Formula	Space group	Method	Result
Ba2MgRh4Sn3	P-4m2	r2SCAN	absorption of a small sphere in water (400 to 700 nm) 23 μm²/μm³; absorption of a small sphere in water (700 to 1350 nm) 6.5 μm²/μm³
PaYCa2N4	No. 10	r2SCAN	mean electron effective mass 0.55 m_e
Cs2Cr(SO4)2·6H2O	No. 14	r²SCAN+U	other spins edge below the valence band top 3.07 eV; other spins edge above the conduction band bottom 0.37 eV
PdMnTl2Br6	No. 12	r²SCAN+U+rVV10	largest spin moment within a sphere 4.47 μB